Simulation summary

Crystal & Space group & System & Theory & IP [eV] \\
\hline
FrK$_{2}$As & P$\bar{3}$m1 & (0001) surface plane & r2SCAN & 1.73 \\